Formula  Symmetry  System  Method  ΔHf [eV/atom]
EuP2Yb2  P-3m1  -  r²SCAN  -1.33
BLaO3  P212121  treated as non-magnetic  PBE  -3.06
CuSiY  P63/mmc  -  PBE  -0.69
AgGaGeTe4  I-4  -  HSE06+D3  -0.20
Bi2NbO5Cl  P4mm  -  r2SCAN+rVV10  -1.91
FeO4RbSi  Cm  -  PBE  -2.07
Co7Ge6Tb4  Im-3m  -  PBE  -0.53
Fe3KO6  Cmcm  -  r2SCAN+U  -1.48
TlLuZr3S8  R-3m  -  r2SCAN+rVV10  -1.75
HfMn4Ta  F-43m  -  r²SCAN  -0.09
Se2Br  Cm  -  r2SCAN+D4  0.01
Cs2TeO3  P63cm  -  r2SCANh  -1.53